Calculated properties

Zr₂Pt (Immm) by WC -> density of states within about 0.4 eV of the Fermi level 0.639 states/eV per atom
Ta₂Ru₃VN₆ (P6̄m2), in the unit cell of Ta₂Nb₃VN₆ by HISS -> density of states within about 0.4 eV of the Fermi level 0.539 states/eV per atom